DFT results

| Compound | Space group | System | Functional | Volume [Å³ per atom] |
|---|---|---|---|---|
| Zn4SSe2Te | I-42m | -2% uniaxial strain along [001] | r2SCAN0+SOC | 23 |